DFT results

grain-boundary diffusion of Ni along the (10-12)[1-210] symmetric tilt boundary of hcp Ru
functional: r2SCAN
remark: this method missed its lab check; may depend on the cell's width
activation energy in the easiest direction minus the bulk's: -0.90 eV
activation energy in the easiest direction minus the bulk's, plus the segregation energy: -1.46 eV

F diffusion along the coincidence interface of Rh(111) with bcc Ta(110), 6:5 coincidence cell, rotation angle 19.5°, Ta strained by -0.4% and -2.4%
functional: RPBE
remark: the same calculation in r2SCAN missed its lab check; an idealized interface; metastable, as the host can rebuild around the defect; may depend on the cell's width; the defect probably lies lower away from the interface
activation energy in the easiest direction minus the bulk's: -1.71 eV
activation energy in the easiest direction minus the bulk's, plus the segregation energy: -3.09 eV

Zr diffusion along the Σ5 (210)[001] symmetric tilt grain boundary in fcc Cu
functional: r2SCAN
remark: this method missed its lab check; may depend on the cell's width
activation energy in the easiest direction minus the bulk's: 0.11 eV
activation energy in the easiest direction minus the bulk's, plus the segregation energy: -1.39 eV

migration of ruthenium in the plane of the coincidence interface between Cu(111) and the Ti-terminated (111) face of TiN, 4:3 heterointerface supercell, azimuthal angle 30°, misfit strain of -2.4% and -2.4% accommodated in TiN
functional: r2SCAN
remark: this method missed its lab check; an idealized interface; may depend on the cell's width
activation energy in the easiest direction minus the bulk's: -0.68 eV
activation energy in the easiest direction minus the bulk's, plus the segregation energy: -1.69 eV

O diffusion along the coincidence interface of Mo(110) with Si-terminated 3C-SiC(111), matched at 6:5 surface cells, rotated by 19.5°, SiC strained by 2.3% and 0.2%
functional: PBEsol
remark: the same calculation in r2SCAN missed its lab check; an idealized interface; the path in the bulk is nearly flat, and its top is unsure
activation energy in the easiest direction minus the bulk's: 1.44 eV
activation energy in the easiest direction minus the bulk's, plus the segregation energy: -0.61 eV

grain-boundary diffusion of Cl in the fcc Ir Σ5 (001) twist boundary
functional: RPBE
remark: the same calculation in r2SCAN missed its lab check; may depend on the cell's width
activation energy in the easiest direction minus the bulk's: -0.73 eV
activation energy in the easiest direction minus the bulk's, plus the segregation energy: -2.78 eV

Mg diffusion along the fcc Al Σ3[1-10](112) STGB
functional: r2SCAN
remark: this method missed its lab check; may depend on the cell's width
activation energy in the easiest direction minus the bulk's: -0.50 eV
activation energy in the easiest direction minus the bulk's, plus the segregation energy: -0.74 eV

S diffusion along the coincidence interface of Cu(111) with Si-terminated 3C-SiC(111), 13:9 heterointerface supercell, azimuthal angle 13.9°, misfit strain of -1.4% and -1.4% accommodated in SiC
functional: PBEsol
remark: the same calculation in r2SCAN missed its lab check; an idealized interface; may depend on the cell's width
activation energy in the easiest direction minus the bulk's: 0.68 eV
activation energy in the easiest direction minus the bulk's, plus the segregation energy: -0.47 eV

Ge self-diffusion along the Σ9 (221)[1-10] symmetric tilt grain boundary in diamond-cubic Ge, q = 0
functional: PBEsol
remark: not checked against measurements; a filled level lies in the conduction band, so the defect's own charge may not be the cell's
activation energy in the easiest direction minus the bulk's: 0.03 eV